Computed values

AsIn6Sb5 (P-4m2), cadmium-for-indium substitution (Cd_{In}) (site 3 of 3), 1-in-12 replacement
functional: DFT (PBE)
remark: doubtful
net spin moment of the cell: 0.179 μB
largest spin moment on one atom: 0.022 μB

Ti5NiBPbSi (Pm)
functional: DFT (PBEsol)
density of states within about 0.4 eV of the Fermi level: 0.970 states/eV per atom
energy of mixing from Ti5NiBSi2 and Ti5NiBPb2 in the Amm2 structure: 16.64 meV/atom

Hf2Se3Te (P-3m1)
functional: DFT-LDA
density of states within about 0.4 eV of the Fermi level: 0.179 states/eV per atom

AuPdSn2 (11-20) (P-3m1), 4.2 Å thick film
functional: DFT (PBE)
remark: doubtful
density of states within about 0.2 eV of the Fermi level: 0.386 states/eV per atom

GaInO3 (R32)
functional: DFT (PBE)
mean electronic relative permittivity: 4.925
long-wavelength refractive index (mean over directions): 2.219

Al2Ga2O8Sn (C2/m), neutral gallium vacancy defect (Vac_{Ga}), 39-atom supercell
functional: hybrid DFT (HSE06)
calculated widest gap near the Fermi level: 2.098 eV
calculated gap between filled and empty levels: 0.920 eV
net spin moment of the cell: 3 μB
largest spin moment on one atom: 0.825 μB

Ge3Sn (11-20) (R3m), H-capped slab of thickness 8.5 Å
functional: DFT (r2SCAN)
calculated smallest direct gap: 0.978 eV

AuInS3 (Cc)
functional: DFT (PBEsol)
lattice constant a: 5.903 Å
lattice constant b: 12.62 Å
lattice constant c: 6.412 Å
density: 5.841 g/cm³
mean distance to the nearest neighbour: 2.385 Å
β of the conventional cell: 103.8 °

Janus SSeSn (P3m1), nanosheet, thickness of 2 layers
functional: PET-OMat-S+D3(BJ) (machine-learned potential)
cleavage energy: 0.4 J/m2

Ge6SiSn5 (P31m), neutral tin vacancy defect (Vac_{Sn}) (site 2 of 2), 36-atom supercell
functional: DFT (r2SCAN)
mean outward shift of the defect site's first shell of neighbours: -0.753 Å
largest shift of a host atom: 2.473 Å

AgTi (110) (P4/nmm), 8.0 Å thick film
functional: WC
remark: doubtful: it includes the strain energy of another functional's geometry
surface energy: 2.0 J/m2

BiSSbTe2 (R3m), nanosheet, thickness of 2 layers
functional: MACE-MPA-0+D3(BJ) (machine-learned potential)
cleavage energy: 0.5 J/m2

ReSiTi (P31m)
functional: AM05
density of states within about 0.4 eV of the Fermi level: 0.274 states/eV per atom

alpha-titanium
functional: DFT (PBE)
density of states within about 0.2 eV of the Fermi level: 1.056 states/eV per atom

SnTe4Zr, nanosheet
functional: DFT (r2SCAN)
work function: 5.3 eV

AlN2Sc (010) (C2/m), 4.5 Å thick film
functional: BLYP
remark: doubtful: it includes the strain energy of another functional's geometry
surface energy: 2.7 J/m2